Computed values

With PBE0-D3(BJ), we obtain for the gas-phase reaction SeMe → Se + Me a reaction enthalpy for bond cleavage at 298 K of 268.3 kJ mol⁻¹ and a molar reaction entropy Δ_rS_m at 298 K and 1 bar of 118 J/(mol K). Calculations on the gas-phase reaction TiCp(OH)3 → TiCp(OH)2 + OH with CCSD(T)//PBE0-D3(BJ) (remark: not checked against measurements) yield a reaction enthalpy for bond cleavage at 298 K of 396.9 kJ mol⁻¹. With r2SCAN-D4//PBE0-D3(BJ), we obtain for the gas-phase reaction WBr → W + Br (remark: a ground state's spin is unsure) a reaction enthalpy for bond cleavage at 298 K of 348.2 kJ mol⁻¹. With ωB97M-V//PBE0-D3(BJ), we obtain for the gas-phase reaction BCl3(OH2) → BCl3 + H2O (remark: this method missed its lab check) a reaction enthalpy for bond cleavage at 298 K of 26.2 kJ mol⁻¹, a reaction Gibbs free energy at 298 K and 1 bar of -13 kJ mol⁻¹, a reaction Gibbs free energy at 500 K and 1 bar of -40 kJ mol⁻¹ and a reaction Gibbs free energy at 700 K and 1 bar of -66 kJ mol⁻¹. Calculations on the gas-phase reaction SiH2Et2 → SiH2Et + Et with CCSD(T)//PBE0-D3(BJ) yield a reaction enthalpy for bond cleavage at 298 K of 357.5 kJ mol⁻¹. With r2SCAN-D4//PBE0-D3(BJ), we obtain for the gas-phase reaction Al(CH2Ph)Cl2 → AlCl2 + CH2Ph (remark: not checked against measurements) a reaction enthalpy for bond cleavage at 298 K of 263.5 kJ mol⁻¹. With ωB97M-V//PBE0-D3(BJ), we obtain for the gas-phase reaction Be(OiPr)2 → Be(OiPr) + OiPr (remark: not checked against measurements) a reaction enthalpy for bond cleavage at 298 K of 522.7 kJ mol⁻¹, a reaction Gibbs free energy at 298 K and 1 bar of 471 kJ mol⁻¹, a reaction Gibbs free energy at 500 K and 1 bar of 433 kJ mol⁻¹ and a reaction Gibbs free energy at 700 K and 1 bar of 395 kJ mol⁻¹. With ωB97M-V//PBE0-D3(BJ), we obtain for the gas-phase reaction GeEtCl3 → GeCl3 + Et a reaction enthalpy for bond cleavage at 298 K of 316.4 kJ mol⁻¹, a reaction Gibbs free energy at 298 K and 1 bar of 260 kJ mol⁻¹, a reaction Gibbs free energy at 500 K and 1 bar of 221 kJ mol⁻¹ and a reaction Gibbs free energy at 700 K and 1 bar of 182 kJ mol⁻¹. Calculations on the gas-phase reaction WCl5(SH) → WCl5 + SH with ωB97M(2)//PBE0-D3(BJ) (remark: not checked against measurements; spin-orbit coupling is treated only roughly) yield a reaction enthalpy for bond cleavage at 298 K of 144.5 kJ mol⁻¹. With r2SCAN-D4//PBE0-D3(BJ), we obtain for the gas-phase reaction Ti(NHMe)(NMe2)3 → Ti(NMe2)3 + NHMe (remark: not checked against measurements) a reaction enthalpy for bond cleavage at 298 K of 343.9 kJ mol⁻¹. Calculations on the gas-phase reaction Cr(C2H4)(CO)5 → Cr(CO)5 + C2H4 with r2SCAN-D4//PBE0-D3(BJ) (remark: this method missed its lab check) yield a reaction enthalpy for bond cleavage at 298 K of 120.7 kJ mol⁻¹. Calculations on the gas-phase reaction SiCl4(OH2) → SiCl4 + H2O with ωB97M-V//PBE0-D3(BJ) (remark: not checked against measurements; a ligand is only loosely held) yield a reaction enthalpy for bond cleavage at 298 K of 3.7 kJ mol⁻¹, a reaction Gibbs free energy at 298 K and 1 bar of -19 kJ mol⁻¹, a reaction Gibbs free energy at 500 K and 1 bar of -38 kJ mol⁻¹ and a reaction Gibbs free energy at 700 K and 1 bar of -58 kJ mol⁻¹. Calculations on the gas-phase reaction SbCl3(NH3) → SbCl3 + NH3 with ωB97M-V//PBE0-D3(BJ) (remark: not checked against measurements) yield a reaction enthalpy for bond cleavage at 298 K of 40.2 kJ mol⁻¹, a reaction Gibbs free energy at 298 K and 1 bar of 4 kJ mol⁻¹, a reaction Gibbs free energy at 500 K and 1 bar of -22 kJ mol⁻¹ and a reaction Gibbs free energy at 700 K and 1 bar of -47 kJ mol⁻¹. With CCSD(T)//PBE0-D3(BJ), we obtain for the gas-phase reaction BiEt3 → BiEt2 + Et (remark: not checked against measurements) a reaction enthalpy for bond cleavage at 298 K of 203.3 kJ mol⁻¹. With ωB97M(2)//PBE0-D3(BJ), we obtain for the gas-phase reaction ScCl2(NHMe) → ScCl2 + NHMe (remark: not checked against measurements) a reaction enthalpy for bond cleavage at 298 K of 398.3 kJ mol⁻¹. With r2SCAN-D4//PBE0-D3(BJ), we obtain for the gas-phase reaction MoF5 → MoF4 + F a reaction enthalpy for bond cleavage at 298 K of 424.3 kJ mol⁻¹.